Computed values

PET-OMat-S (machine-learned potential) run on Sr2NdIn (Fm-3m, cubic) (remark: without LO-TO splitting) finished: highest-frequency Γ mode without LO–TO splitting = 103 cm^-1